Simulation summary

cubic ThO2 [Fm-3m] by DFT-r2SCAN → formation energy -4.2 eV per atom [lab value: formation enthalpy = -1230.5 kJ/mol (single crystal, 298 K)]
tetragonal TiTcAl6 [P4/mmm] by DFT-r2SCAN → formation energy -0.4 eV per atom
tetragonal LaFe3N4 [I-42m] by DFT-r2SCAN → formation energy -0.4 eV per atom
tetragonal ZrSiTe [P4/nmm] by r²SCAN+rVV10 → formation energy -0.9 eV per atom
tetragonal TlHg2AuO4 [I4/m] by rev-vdW-DF2 → formation energy -0.3 eV per atom
trigonal Ti6Hg2B [P-3m1] by DFT-r2SCAN → formation energy -0.2 eV per atom
trigonal Rb2Na4O3 [P-3m1] by r²SCAN+rVV10 → formation energy -1.3 eV per atom
tetragonal HfPtGa5 [P4/mmm] by DFT-r2SCAN → formation energy -0.4 eV per atom